At the DFT-r2SCAN level, K3B6O10Br [R3m] shows a bulk modulus K of 58 GPa.

According to DFT-r2SCAN, KGeRuO5 [C2/c] has a ρ of 4.71 g cm⁻³ and a cohesive energy Ec of 4.68 eV per atom.